SrZnS₂ (Cmc2₁) / r2SCAN / formation energy: -1.68 eV/atom
GaRuO₃ (P2₁/c) / r2SCAN / formation energy: -1.47 eV/atom
Cu₄AuPO₄ (P1̄) / r²SCAN+rVV10 / largest atomic magnetic moment: 0.44 μ_B / energy by which FM order is favored over the best competing order: -7 meV per magnetic atom
Ba2MoO4 (I4/mmm), bands: r2scan, kelvin: 600 / r²SCAN+DMFT on the frontier bands at 600 K / z component of the instantaneous local moment in frontier-band DMFT: 1.65 μ_B